First-principles data

YScN2 (yttrium scandium nitride) [Pmmm], neutral vacancy on the Sc sublattice (V(Sc)) (site 2 of 2), 24-atom cell / DFT (r2SCAN) (remark: doubtful: the moment doesn't fit the electron count, so bands are partly filled on this k-mesh) / theoretical maximum gap around the Fermi energy: 0.510 eV / theoretical HOMO-LUMO energy gap ΔE_HL: 0.000 eV
CsNaHgTe2 (cesium sodium mercury telluride) [C2/m], neutral vacancy on the Hg sublattice (V(Hg)), 30-atom cell, from the pure elements / DFT (r2SCAN) (remark: doubtful: the cell, or its vacuum, may be too small for this result) / ΔE_f: 2.11 eV
CrRh2Pt intermetallic [P4/mmm] / DFT-PBEsol / density of electronic states g(E) within roughly 0.4 eV on either side of the Fermi level: 1.015 states/eV per atom / spin polarization near E_F: 42.81 % / max. atomic spin moment m_s: 2.050 μB
Pt5SnSb (platinum tin antimonide) [P4/mmm], neutral vacancy on the Pt sublattice (V(Pt)) (10-fold site), 28-atom cell, from the pure elements / MACE-MPA-0 (machine-learned potential) / ΔE_f: 0.72 eV